First-principles data

Q: What does optB88-vdW//r2SCAN+rVV10 give for the reaction O-[C3H9Si]* + AlCl3 → O-AlCl2* + [C3H9Si]Cl at a full inhibitor layer of (dimethylamino)trimethylsilane (bound by SiMe3(NMe2) + H* → SiC3H9* + C2H7N; 2.8 per nm²), less one molecule per cell, on amorphous SiO2 with 4.1 OH per nm² (1.45 nm² cell) (remark: not checked against measurements; one patch of a glass that a learned potential made; the slab has a lower form)?
A: The energy of the transition state with respect to the separated reactants is 0.02 eV, the surface reaction barrier starting from the adsorbed state is 1.51 eV, the reaction energy from the separated reactants to the adsorbed products is -0.64 eV and the ΔE_rxn (separated reactants → separated products) is -0.39 eV.